Within hybrid DFT (HSE06), a pair made of an As-site vacancy and Ga on the As site in zincblende GaAs (charge 0, spin 1/2, about C1 symmetry, nucleus: As with 4 Ga at 2.45 to 2.47 Å, 4.21 Å from the atom with the most spin) (remark: the isotropic part lacks core polarization; in a test radical the isotropic part was over 25% off the all-electron value) is found to have a ⁷⁵As hyperfine principal component A_1 (ordered by increasing magnitude) of 16.9 MHz, a ⁷⁵As principal hyperfine coupling constant of intermediate magnitude of 18.4 MHz and a principal HFCC A(⁷⁵As), greatest in magnitude of 44.4 MHz.